Calculated properties

ZrSiTe [P4/nmm]
functional: DFT-r2SCAN
plasma energy in r2SCAN: 3.50 eV
resistivity at 300 K of a square wire 8 nm wide in r2SCAN: 34.9 μΩ cm
phonon-limited resistivity at 77 K by Ziman's formula in r2SCAN: 2.03 μΩ cm
rise of the phonon-limited resistivity with temperature at 300 K in r2SCAN: 0.39 % per K
Drude lifetime of the electrons at 300 K in r2SCAN: 21.1 fs
ratio of the highest to the lowest resistivity by direction: 12.77